Simulation summary

We ran HSE on BaScS2Cl (space group Pnma) and found that its calculated direct gap E_g^dir is 2.05 eV.
We ran r2SCAN+U on CoTiAs2O6 (space group I-42d) and found that its largest atom-resolved magnetic moment is 2.56 μB, its spontaneous magnetization is 0.00 T and its ferromagnetic stabilization energy relative to the lowest competing magnetic order is -7.1 meV per magnetic atom.
We ran r2SCAN+U+rVV10 on Fe3Br5F2 (space group P2/m) and found that its average volume per atom is 23.5 A^3/atom.
We ran r2SCAN+U+rVV10 on Rb4FeSbCl12 (space group P4/mmm) and found that its net magnetic moment μ is 0.00 Bohr magnetons per atom.
When Mg2Mn2AsBr5 (space group P-3m1) is calculated with r2SCAN+U+rVV10, the largest atom-resolved magnetic moment is 4.49 μB, the spontaneous magnetization is 0.00 T and the ferromagnetic stabilization energy relative to the lowest competing magnetic order is -181 meV per magnetic atom.
We ran r2SCAN+U on triclinic nickel metavanadate and found that its net magnetic moment μ is 0.00 Bohr magnetons per atom.
We ran r²SCAN on TaMnB (space group P-62m) and found that its average volume per atom is 10.9 A^3/atom.
We ran r2SCAN+U on Zn3MnO4 (space group Pmn21) (remark: the magnetic order is undecided) and found that its net magnetic moment μ is 0.62 Bohr magnetons per atom.
We ran GGA-PBE on KNi2Te3 (space group R-3m) and found that its net magnetic moment μ is 0.00 Bohr magnetons per atom.
When LuWN3 (space group Pna21) is calculated with r²SCAN, the theoretical density is 11.41 g/cm^3, the decomposition energy ΔE_d (compound minus competing phases) is 28 meV/atom and the E_coh is 6.49 eV/atom.
We ran r²SCAN on NaTlO (space group P63mc) and found that its E_f is -1.05 eV/atom.
When Ba2NbRhSe6 (space group P-3m1) is calculated with r²SCAN, the calculated band gap is 0.39 eV.